First-principles data

compound; system; method; remark; ⁹³Nb quadrupole coupling constant e²Qq/h [MHz]
monoclinic hafnium oxide; Nb–O complex (Nb_Hf–O_i), charge 0, spin 1/2, about C1 symmetry, nucleus: Nb with 7 O at 1.93 to 2.33 Å, part of the defect, 3.66 Å from the atom with the most spin; DD-PBE0 on HSE06 geometries; "not checked against measurements; this charge is never the stable one"; -76.4